Simulation summary

| crystal | space group | case | functional | remark | result | experiment |
|---|---|---|---|---|---|---|
| InGaO2 | - | atomically thin sheet | r2SCAN+D3(BJ) | doubtful | ionization potential 7.7 eV | - |
| D019 Mn3Sn | - | Ga substitutional on Sn (GaSn), 1 in 6 | revTPSS | - | density of states within about 0.4 eV of the Fermi level 0.922 states/eV per atom; spin polarisation near the Fermi level -40.97 %; net spin moment of the cell 60.98 μB; largest spin moment on one atom 3.331 μB | - |
| CsSrCl3 | Cmcm, no. 63 | - | GGA-PBE | - | calculated band gap 5.2 eV | - |
| Ga3AsP2 | Cmc21 | (100) surface, 11.6 Å film | HSE06@PBE | - | calculated band gap 2.0 eV | - |
| zincblende CdO | - | - | GGA-PBEsol | - | formation energy -1.0 eV per atom | CdO (monteponite, Fm-3m): formation enthalpy -1.338 eV/atom |
| SiGe5 | I-4m2, no. 119 | (100) facet, 6.0 Å film, hydrogen-capped | GGA-PBE | - | calculated band gap 1.4 eV | - |
| Mg2ZnO3 | Immm, no. 71 | (001) facet, 4.5 Å film | PW91 | - | ionization potential 3.6 eV | - |
| BiSb3Te6 | Pm, no. 6 | - | r²SCAN | doubtful: the gap is so narrow that the bands may be inverted | mean electron effective mass 0.10 electron masses | - |
| Mn2Al5 | P4/mbm, no. 127 | - | MS2 | - | density of states within about 0.4 eV of the Fermi level 0.383 states/eV per atom; spin polarisation near the Fermi level -16.94 %; largest spin moment on one atom 2.301 μB | - |
| chalcopyrite MgGeP2 | - | (110) facet, 4.1 Å film | SCAN | - | ionization potential 5.9 eV | - |
| K5Cl4Br | R-3m, no. 166 | (11-20) facet, 4.6 Å film | GGA-PBE | - | mean distance to the nearest neighbour 3.017 Å; distance between the film's outermost nuclei 2.555 Å; shortest distance between two atoms 2.998 Å | - |
| Zn3STe2 | Cm, no. 8 | - | Stillinger-Weber (force field) | - | shear modulus (Hill average) 32.09 GPa; Young's modulus (Hill average) 85.52 GPa; Poisson's ratio (Hill average) 0.333; longitudinal speed of sound in a polycrystal 4.934 km/s; transverse speed of sound in a polycrystal 2.471 km/s; elastic Debye temperature 280.5 K | - |
| Zr2Ti3N5 | R-3m, no. 166 | Sn substitutional on Ti (SnTi) (site 1 of 2), 1 in 12 | GGA-PBEsol | - | density of states within about 0.4 eV of the Fermi level 0.399 states/eV per atom | - |
| MoW2S6 | - | neutral Mo monovacancy (VMo) in a sheet, 36-atom cell, from the pure elements | GGA-PBEsol | - | formation energy 7.3 eV | - |
| A15 Ti3Au | - | Ag substitutional on Au (AgAu), 25% Ag | r²SCAN | - | density of states within about 0.4 eV of the Fermi level 1.047 states/eV per atom | - |
| rutile-type WO2 | - | (001) facet, 6.7 Å film | GGA-PBE | - | work function 3.9 eV | WO2 (P21/c): work function 4.95 eV |
| PdNiSi2 | Pmn21 | (100) surface, 10.2 Å film | revPBE | doubtful: it includes the strain energy of another functional's geometry | surface energy 1.5 J/m² | - |
| Sc4InN5 | C2/m, no. 12 | (100) facet, 4.6 Å film | GGA-PBEsol | - | work function 3.7 eV | - |
| InAl3N4 | Cm, no. 8 | (010) facet, 6.4 Å film | GGA-PBEsol | - | electron affinity 3.9 eV | - |
| HfTiS4 | P2/m, no. 10 | - | GGA-PBEsol | doubtful: the gap is so narrow that the bands may be inverted | mean electron effective mass 0.58 electron masses | - |
| Mg3CdO4 | C2/m, no. 12 | (010) facet, 7.7 Å film | SevenNet-0 (machine-learned potential) | - | surface energy 1.7 J/m² | - |
| orthorhombic NiGe | Pnma, no. 62 | (100) facet, 10.8 Å film | GGA-PBE | - | surface energy 1.7 J/m² | - |
| cubic antiperovskite Ca3GeO | - | - | GGA-PBE | - | bulk modulus 57 GPa | - |
| SnBiSbTe4 | - | neutral antisite Bi on the Sb sublattice (BiSb) in a sheet, 28-atom cell | PBE+D3 | doubtful | ionization potential 4.9 eV | - |
| SiGeO4 | I-4m2, no. 119 | - | GGA-PBE | - | volume 19 Å³ per atom | - |
| Ge2Bi2Te5 | Cm, no. 8 | - | GGA-PBEsol | - | volume 31 Å³ per atom | - |
| KRbSn2O3 | R-3m, no. 166 | - | PBE+D3(BJ) | - | formation energy -1.5 eV per atom | - |
| α-SnO | - | - | PBE+D3(BJ) | - | lattice constant a 3.822 Å; lattice constant c 4.740 Å; density 6.460 g/cm³; mean distance to the nearest neighbour 2.235 Å; mean spacing of the layers 4.740 Å | a = 3.77 Å (tetragonal), density 6.25 g/cm³ (tetragonal, PbO (red) type) |
| Bi2Te3 | R-3m | sheet, 3 layers | r2SCAN+D3(BJ) | - | electron affinity 4.4 eV | Bi2Te3 (R-3m): electron affinity 5.2 eV |
| LaLuO3 | Pnma | (100) surface, 12.0 Å film | PBE+D3(BJ) | - | electron affinity 2.1 eV | - |
| Cs4RbCa2As3 | I4/mmm, no. 139 | - | GGA-PBE | - | elastic Debye temperature 156.5 K | - |
| A7 Sb | - | (0001) facet, 11.0 Å film | GGA-PBEsol | - | surface energy 0.3 J/m² | - |